Simulation summary

- HfNb3Si8 (C222): vdW-DF-cx (remark: doubtful: it includes the strain energy of another functional's geometry) energy of formation -0.57 eV per atom
- orthorhombic YSc$_3$InN$_5$ (Cmmm): revPBE (remark: doubtful: it includes the strain energy of another functional's geometry) energy of formation -1.42 eV per atom
- tetragonal Pb$_2$AlNbO$_6$ (P4/mmm): PBE energy of formation -2.15 eV per atom
- trigonal GeSSe (P3m1): r²SCAN+D3(BJ) energy of formation -0.26 eV per atom
- trigonal WTiSe$_2$Te$_2$ (P3m1): PBE+rVV10L energy of formation -0.53 eV per atom
- cubic Ba$_2$BiTaO$_6$ (Fm$\bar{3}$m): SevenNet-0+D3(BJ) (machine-learned potential) energy of formation -2.65 eV per atom
- hexagonal TaNbS$_2$Se$_2$ (P$\bar{6}$m2): PBE+D3(BJ) energy of formation -0.99 eV per atom
- hexagonal RhCo (P$\bar{6}$m2): SevenNet-l3i5 (machine-learned potential) energy of formation 0.08 eV per atom